First-principles data

RPBE ΔSCF on r²SCAN+rVV10 geometries predicts that a surface Ta atom (bonded to 5 N, and to 2 N of the adsorbate; 0.5 Å below the adsorbate-free surface's top heavy atom) beside intact adsorbed N2 on clean (100) facet of the cubic polymorph of TaN (distorted structure) (areal coverage of 0.65 per square nanometer) (remark: its lab check passed, but had no case like this; the thin slab distorts; the surface is metastable, as it has a lower form; the slab is probably too thin, so it may be 0.4 eV off) has a Ta 4f7/2 BE shift from the substrate signal of -0.07 eV.